Calculated properties

TiN (Fm-3m), cleavage along a (100) plane decorated with O interstitials, 1 O per 4 primitive 2D cells (2.79 nm⁻²), neutral cell, cleavage plane between layers 2.12 Å apart, both faces expose Ti and N / RPBE on rescaled r²SCAN geometries (remark: not checked against measurements) / change in rigid work of separation per O atom relative to the pure crystal: -2.30 eV / ideal cleavage strength (rigid separation, estimated at the opening where the r2SCAN stress peaks): 13.6 GPa / relative change in cohesive strength vs. the pure crystal (estimated at the r2SCAN peak-stress separation): -49.7 %
clean monoclinic HfO2(-111) surface, C atom (in C2H6N; bonded to 3 H and N; one of 2 alike) of the adsorbed product of the step Zr(NMe2)4 → Zr(NMe2)3* + NMe2*, adsorption density 0.76 nm⁻² / HSE06 ΔSCF on r²SCAN+rVV10 geometries (remark: its lab check passed, but had no case like this; the product may have lower forms) / C 1s binding energy (referenced to the vacuum level of the adsorbate-free surface, calibrated to one measured line): 289.88 eV
dehydrated surface of amorphous SiO2 with strained, exposed silicon sites and free OH groups at 1.4 nm⁻², band of the symmetric Si-C stretch of CH3 bonded to Si (mixed with the motion of the slab's own bonds; symmetric Si-O stretch of O bonded to two Si; one mode per cell) at the reacting site after the step O-H* + SiMe3(NMe2) → O-SiMe3* + HNMe2, 1.5 nm² supercell / r²SCAN+rVV10 (remark: not checked against measurements; one small patch, and a learned potential made the glass; the product may have lower forms; less sure, as it couples to atoms that were held) / IIR per cell (E ⊥ surface): 0.0 km/mol
one adsorbed Al atom on an Au(100) substrate / RPBE (remark: the same calculation in r2SCAN+rVV10 missed its lab check on metal adatoms) / adsorption energy relative to the free atom (negative = bound): -3.757 eV